DFT results

HSE06 on r2SCAN+rVV10 geometries run on zinc blende Al0.83Sc0.17N with Gd on 4.17% of the cation sites, stress-free, one quasi-random Al38Sc8Gd2N48 cell (remark: this method missed its lab check; 4f levels left out) finished: computed bandgap energy (counting any defect levels) = 3.93 eV
HSE06 on r2SCAN+rVV10 geometries run on h-BN-like Al₀.₈₃Sc₀.₁₇N with 16.7% Lu substitution on the cation sublattice, layers constrained to be planar, fully relaxed, single Al₃₂Sc₈Lu₈N₄₈ SQS (remark: this method missed its lab check) finished: computed bandgap energy (counting any defect levels) = 2.80 eV
hybrid DFT (HSE06) run on P21/c HfO₂ with 12.5% of the cations replaced by Pr, charge-balanced by O vacancies at 3.12% site concentration, fully relaxed, single Hf₂₈Pr₄O₆₂ SQS (remark: not checked against measurements; 4f levels left out) finished: computed bandgap energy (counting any defect levels) = 5.34 eV
DFT-PBEsol run on nonpolar orthorhombic Pbcn HfO₂ co-doped with 3.12% Gd on the cation sublattice and 1.56% F on the anion sublattice, fully relaxed, single Hf₃₁GdO₆₃F SQS (remark: not checked against measurements; 4f levels left out) finished: computed bandgap energy (counting any defect levels) = 4.78 eV
hybrid DFT (HSE06) run on wurtzite AlN co-doped with Be (16.7% of cation sites) and Sn (16.7% of cation sites), fully relaxed, single Al₃₂Be₈Sn₈N₄₈ SQS (remark: this method missed its lab check) finished: computed bandgap energy (counting any defect levels) = 3.27 eV
DFT (r2SCAN) run on B3-type AlN with Nd at 16.7% cation-site occupancy, fully relaxed, single Al₄₀Nd₈N₄₈ SQS (remark: the same calculation in HSE06 missed its lab check; 4f levels left out) finished: computed bandgap energy (counting any defect levels) = 3.17 eV
HSE06 on r2SCAN+rVV10 geometries run on HfO₂ in the polar orthorhombic phase (space group Pca2_1, No. 29) with uncompensated V_O on 1.56% of O sites, (111) film at 0% biaxial strain, Hf32O63 cell, uniform polarization reversal with oxygen crossing the cation planes, through Pbcm finished: computed bandgap energy (at the transition state) = 3.08 eV
HSE06 on r2SCAN+rVV10 geometries run on 8-formula-unit perovskite BaTiO₃ cell containing 2 Ga in place of Ti and 1 vacant O site, lowest-energy arrangement identified, zero stress, space group P4mm (remark: not checked against measurements) finished: computed bandgap energy = 3.69 eV
HSE06 on r2SCAN+rVV10 geometries run on rutile TiO₂ supercell (12 formula units) with 4 Mg and 8 Ta substituting for Ti atoms, lowest-energy arrangement identified, zero stress, space group P42/mnm (remark: not checked against measurements) finished: computed bandgap energy = 4.43 eV
hybrid DFT (HSE06) run on ZrO₂ in the polar orthorhombic Pca2_1 structure with La replacing 6.25% and Al replacing 6.25% of the cations, charge-balanced by vacancies on 3.12% of the O sites, fully relaxed, single Zr₂₈La₂Al₂O₆₂ SQS (remark: not checked against measurements; the polar phase is strongly distorted) finished: computed bandgap energy (counting any defect levels) = 5.32 eV
HSE06 on r2SCAN+rVV10 geometries run on tetragonal (P42/nmc) ZrO2, clamped to the polar phase's (011) plane at 0% biaxial strain, in its own lowest orientation (remark: not checked against measurements) finished: computed bandgap energy = 5.75 eV
HSE06 on r2SCAN+rVV10 geometries run on tetragonal (P42/nmc) Hf0.5Zr0.5O2 with Sn on 6.25% of the cation sites, clamped to the polar phase's (001) plane at 0% biaxial strain, in its own lowest orientation, one quasi-random Hf15Zr15Sn2O64 cell (remark: not checked against measurements) finished: computed bandgap energy (counting any defect levels) = 5.81 eV
hybrid DFT (HSE06) run on polar orthorhombic (Pca21) ZrO2 with Gd on 3.12% of the cation sites and Nb on 3.12% of the cation sites, stress-free, one quasi-random Zr30GdNbO64 cell (remark: not checked against measurements; 4f levels left out) finished: computed bandgap energy (counting any defect levels) = 4.78 eV
r2SCAN+rVV10 run on Pca2_1 ZrO₂ with 12.5 cat.% La clustered on adjacent cation sites and compensating V_O on 3.12% of O sites, no applied stress or strain, modeled with a Zr₂₈La₄O₆₂ cell (remark: not checked against measurements; the polar phase is strongly distorted) finished: computed bandgap energy (counting any defect levels) = 4.01 eV
DFT-PBEsol run on rock salt Al0.75Sc0.25N with Lu on 4.17% of the cation sites, stress-free, one quasi-random Al34Sc12Lu2N48 cell (remark: the same calculation in HSE06 missed its lab check) finished: computed bandgap energy (counting any defect levels) = 1.29 eV
DFT-PBEsol run on rock salt ZnO with Li on 4.17% of the cation sites and In on 4.17% of the cation sites, stress-free, one quasi-random Zn44Li2In2O48 cell (remark: the same calculation in HSE06 missed its lab check) finished: computed bandgap energy (counting any defect levels) = 0.88 eV